DFT results

## MnNaCs2H6 (P-3m1)
MACE-MPA-0 (machine-learned potential) results
shear modulus (Hill average): 9.31 GPa
Young's modulus (Hill average): 24.48 GPa
elastic constant C11: 39.57 GPa
elastic constant C12: 16.62 GPa
elastic constant C13: 6.59 GPa
elastic constant C33: 59.86 GPa

## AgLiWO4 (I-4)
GGA-PBEsol results
elastic constant C33: 62.92 GPa
elastic constant C44: 13.29 GPa
Poisson's ratio (Hill average): 0.384
longitudinal speed of sound in a polycrystal: 3.069 km/s
transverse speed of sound in a polycrystal: 1.333 km/s
elastic Debye temperature: 179.5 K

## ZnAuCdPd2 (Cmcm)
vdW-DF-C09 results
remark: doubtful: it includes the strain energy of another functional's geometry
energy of formation: -0.40 eV/atom

## In3GaN3Sb (Amm2)
HSE results
bulk modulus: 93 GPa

## PbLa2I2 (R-3m), biaxially strained by +1% in the (001) plane
vdW-DF3-opt1 results
volume: 39.8 Å³/atom

## Ni6PdFe5 (Cmmm), uniaxial strain ε = -3% along [100]
vdW-DF2 results
net moment: 1.36 μB/atom

## Ni2AgCu5 (C2/m), +2% uniaxial strain along [001]
r²SCAN results
volume: 12.0 Å³/atom

## Pd3Rh (Cmmm)
PET-OMat-S (machine-learned potential) results
volume: 14.9 Å³/atom

## Al5B2P2As5 (R3m)
GGA-PBEsol results
volume: 19.5 Å³/atom

## Pt5Yb (Cm), biaxially strained by -1% in the (001) plane
GGA-PBEsol results
volume: 16.7 Å³/atom

## Ni11Hf9 (I4/m)
HSE12s results
calculated band gap: 0.00 eV

## Pd3Ir2Co (R32)
HSE results
remark: doubtful: the cell isn't fully relaxed
density of states within about 0.2 eV of the Fermi level: 0.622 states/eV per atom
spin polarisation near the Fermi level: -47.37 %
largest spin moment on one atom: 2.392 μB